Computed values

crystal  space group  system  theory  surface energy γ [J/m²]
rhombohedral CuTaO3(11-20) slab  R-3c, #167  10.3 Å film  PET-OMat-S (machine-learned potential)  0.71
rhombohedral Mg2HgZnTe4(11-20) slab  R3m, #160  11.4 Å film  PBE  0.22